Simulation summary

With LAK on r2SCAN geometries, we obtain for an In atom (bonded to 4 O; 3.45 Å from the defect) at interstitial H (charge +1; as a hydroxyl; nearest metals Zn at 2.4 Å, Zn at 2.4 Å, Ga at 2.7 Å, In at 2.9 Å and Zn at 3.4 Å) in low-density non-crystalline InGaZnO4 (mass density 4.75 g/cm³) (remark: such values missed their lab check, which had only other elements; a learned potential made the glass) a ¹¹⁵In nuclear quadrupole coupling constant (C_Q) of 152 MHz.